| Crystal | System | Functional | Remark | Result |
|---|---|---|---|---|
| C vacancy near the interface of SiO2 on 4H-SiC(11-20) | 0.8 Å into the 4H-SiC from interface 2, at a site bonded to 1 O + 3 Si | r²SCAN | one site in one model; one charge is only metastable; the same calculation in HSE06 missed its lab check | defect level (-1/-2) above EV of 4H-SiC 3.24 eV |
| H_i near the Al₂O₃/4H-SiC(0001) interface | 4.9 Å into the amorphous Al2O3 from interface 1, the Si face, (0001), of 4H-SiC against Al2O3, bonded to 1 O at charge +1, bonded to 2 Al at charge -1 | TASK | one site in one model; a metastable level in HSE06; its depth differs with its charge; the same calculation in HSE06 missed its lab check | defect level (0/-1) above EV of 4H-SiC 0.35 eV |